Task: estimate the PBEsol result for Bi2Li9Sb (#71).
Answer: m_h* (harmonic average over directions) 0.232 m_0, G_VRH 24.69 GPa, polycrystalline Young's modulus (Hill) 58.61 GPa, maximum zone-centre vibrational frequency of the computational cell 388.4 cm⁻¹, ΔH_mix relative to Li3Sb (Fm-3m) and Li3Bi (Fm-3m) 1.159 meV per atom and isotropic Poisson ratio (VRH) 0.187

Q: What does PBE+D3(BJ) give for a 2D sheet of Bi2InS2SbTe4 (#6) (thickness 1 layer)?
A: The m_h* (harmonic average over directions) is 0.721 m_0.

Task: estimate the WC result for F8Pb3Sn (#221).
Answer: m_h* (harmonic average over directions) 2.293 m_0

Q: What does LAK give for Ta3NbN4O4 (P1) (remark: doubtful)?
A: The m_h* (harmonic average over directions) is 1.278 m_0.

Task: estimate the optB88-vdW result for Hf4S3Se5 (#8).
Answer: m_h* (harmonic average over directions) 0.414 m_0

Task: estimate the PBE+D3(BJ) result for a sheet of GeP (C2/m) (2 layers).
Answer: m_h* (harmonic average over directions) 0.381 m_0

Q: What does PBEsol+D3(BJ) give for GaInSSe (#8)?
A: The m_h* (harmonic average over directions) is 0.218 m_0.

Q: What does r2SCAN give for HfO8SiTi2 (#6)?
A: The m_h* (harmonic average over directions) is 1.882 m_0.

Task: estimate the PBE result for Li2NbO6Ta (#148).
Answer: m_h* (harmonic average over directions) 1.832 m_0, G_VRH 98.51 GPa, polycrystalline Young's modulus (Hill) 240.4 GPa, elastic constant C11 264.5 GPa and elastic constant C12 50.39 GPa

Task: estimate the PBEsol+U result for CdCu2F8Zn (#97).
Answer: m_h* (harmonic average over directions) 1.624 m_0 and maximum atom-resolved spin moment 0.763 Bohr magnetons

Task: estimate the PBEsol result for AlAs3Ga3Sb (#25) (remark: doubtful).
Answer: m_h* (harmonic average over directions) 0.080 m_0

Q: What does LDA give for Ge5S3Se5Sn3 (#6)?
A: The m_h* (harmonic average over directions) is 0.362 m_0.

Task: estimate the LDA result for a 2D sheet of beta-gallium(II) sulfide (2-layer stack) (remark: doubtful).
Answer: m_h* (harmonic average over directions) 4.380 m_0

Task: estimate the PBE+D3(BJ) result for S8SiSn3 (#12) (remark: doubtful).
Answer: m_h* (harmonic average over directions) 0.963 m_0

Q: What does PBE give for Ba2MoO8SrTi (#160) (remark: doubtful)?
A: The m_h* (harmonic average over directions) is 1.549 m_0.

Q: What does PBEsol give for Sc3Al2InN6 (Pmm2)?
A: The m_h* (harmonic average over directions) is 0.458 m_0, the G_VRH is 141.7 GPa, the polycrystalline Young's modulus (Hill) is 348.4 GPa, the maximum zone-centre vibrational frequency of the computational cell is 713.3 cm⁻¹, the ΔH_mix relative to ScInN2 (Pmm2) and ScAlN2 (Pmm2) is 31.90 meV per atom and the isotropic Poisson ratio (VRH) is 0.230.

Q: What does MS2 give for Al3Ga2P4Sb (#8)?
A: The m_h* (harmonic average over directions) is 0.355 m_0.

Task: estimate the rev-vdW-DF2 result for Ge7SSe5SnTe2 (#6).
Answer: m_h* (harmonic average over directions) 0.414 m_0 and ΔH_mix relative to SnGe7Se5Te3 (Pm) and SnGe7Se5S3 (Pm) 6.937 meV per atom

Q: What does PBEsol give for Hf2SnGeSi2N8 (Pm) (remark: doubtful)?
A: The m_h* (harmonic average over directions) is 1.460 m_0.

Q: What does r2SCAN give for KLaO6Ti2 (#121) (remark: doubtful)?
A: The m_h* (harmonic average over directions) is 1.271 m_0.

Q: What does PBE give for ilmenite-type zinc metastannate?
A: The m_h* (harmonic average over directions) is 2.574 m_0.

Task: estimate the rev-vdW-DF2 result for a 2D sheet of Ge2S5Sc2 (#164) (2-layer stack).
Answer: m_h* (harmonic average over directions) 0.754 m_0

Q: What does PBEsol give for Ge2O6Ti (#5) (remark: doubtful)?
A: The m_h* (harmonic average over directions) is 3.958 m_0.

Q: What does r2SCAN give for a 2D sheet of ZrNCl (zirconium nitride chloride) (#166) (thickness 1 layer)?
A: The m_h* (harmonic average over directions) is 2.172 m_0.

Q: What does PBE+U give for AgBiCrMoO8 (#82) (remark: doubtful)?
A: The m_h* (harmonic average over directions) is 6.384 m_0.

Q: What does PBEsol give for As2Ga3In3P4 (#8)?
A: The m_h* (harmonic average over directions) is 0.100 m_0 and the ΔH_mix relative to InGaAs2 (R3m) and InGaP2 (R3m) is 3.947 meV per atom.

Task: estimate the PBEsol result for AsBrGa2 (#31).
Answer: m_h* (harmonic average over directions) 0.823 m_0, G_VRH 9.31 GPa, polycrystalline Young's modulus (Hill) 25.12 GPa, maximum zone-centre vibrational frequency of the computational cell 287.5 cm⁻¹, isotropic Poisson ratio (VRH) 0.349 and aggregate compressional wave velocity V_P 3.031 km/s

Q: What does PBE give for K3O2S (#143)?
A: The m_h* (harmonic average over directions) is 3.045 m_0 and the maximum zone-centre vibrational frequency of the computational cell is 749.3 cm⁻¹.

Task: estimate the rev-vdW-DF2 result for Ge2SeTe (#11).
Answer: m_h* (harmonic average over directions) 0.310 m_0

Task: estimate the r2SCAN+D3(BJ) result for a sheet of InTe (P-6m2) (1 layer).
Answer: m_h* (harmonic average over directions) 3.291 m_0

Q: What does mBJ give for AlInO3 (#161)?
A: The m_h* (harmonic average over directions) is 3.073 m_0.

Q: What does PBEsol+D3 give for Cs3KNa4Se4 (P-43m)?
A: The m_h* (harmonic average over directions) is 1.681 m_0 and the maximum zone-centre vibrational frequency of the computational cell is 158.1 cm⁻¹.